First-principles data

Q: What does r²SCAN+rVV10//rev-vdW-DF2 give for the CH2NH2/Ir(111) adsorption system (remark: the same calculation in rev-vdW-DF2 missed its lab check)?
A: The formation energy (against CH4(g), NH3(g) and H2(g)) is -0.22 eV.

Q: What does r²SCAN+rVV10//rev-vdW-DF2 give for SiIOCH3 adsorbed on the Si-terminated NbSi2(10-12) surface (remark: the same calculation in rev-vdW-DF2 missed its lab check; the surface itself rearranges; some starts fell apart, so it may be short-lived)?
A: The formation energy (against CH4(g), H2O(g), SiH4(g), HI(g) and H2(g)) is -1.23 eV.

Task: estimate the DD-PBE0 result for one added water molecule (whole or as two hydroxyls) in amorphous In-Ga oxide (In:Ga = 3:1) (at a site beside a void where it rests at charge 0 as two hydroxyls, with O bonded to Ga at 1.94 Å, In at 2.18 Å, and O bonded to In at 2.21 Å, In at 2.23 Å, Fermi level at the conduction band minimum, against water vapour) (remark: a learned potential made the glass; not checked against measurements, and a related check on crystals missed; without dispersion; one site in one model).
Answer: formation energy (charge 0) -1.05 eV

Task: estimate the rev-vdW-DF2 result for SiHCl2 adsorbed on the Si-terminated CoSi2(111) surface (remark: this method missed its lab check).
Answer: formation energy (against HCl(g), SiH4(g) and H2(g)) -2.63 eV

Task: estimate the r²SCAN+rVV10//rev-vdW-DF2 result for Ta(HN(CH3)2)(N(CH3)2)4N adsorbed on N-terminated ε-TaN(10-11) (remark: the same calculation in rev-vdW-DF2 missed its lab check; some starts fell apart, so it may be short-lived).
Answer: formation energy (against Ta(s), CH4(g), NH3(g) and H2(g)) 5.45 eV

Task: estimate the DD-PBE0 result for interstitial O in non-crystalline In-Ga oxide of metal ratio In:Ga = 2:1 (site with a peroxide local minimum at q = 0, O–cation distances 2.15 Å (In) and 2.15 Å (In) at one end, 1.93 Å (Ga) and 2.30 Å (In) at the other, E_F = E_VBM + E_g, w.r.t. ½O2) (remark: a learned potential made the glass; not checked against measurements, and a related check on crystals missed; a single hole may be bound too weakly; one site in one model).
Answer: formation energy (charge -1) 0.88 eV

Q: What does RPBE//rev-vdW-DF2 give for the CH3CH(CH3)CH2C(CH3)CH3/Ru(10-11) adsorption system (remark: the same calculation in rev-vdW-DF2 missed its lab check)?
A: The formation energy (against CH4(g) and H2(g)) is 6.24 eV.

Task: estimate the HSE06 (relaxed in HSE06) result for a substitutional fluorine impurity (F_O) in amorphous InGaZnO4 prepared by melt quenching at 3 K/ps (replacing O that had bonds to Ga (1.85 Å), Zn (1.97 and 2.14 Å) and In (2.21 Å), n-type limit (E_F at CBM), ½F2 and ½O2 reservoirs) (remark: a learned potential made the glass; not checked against measurements; one site in one model).
Answer: formation energy (charge +1) -0.60 eV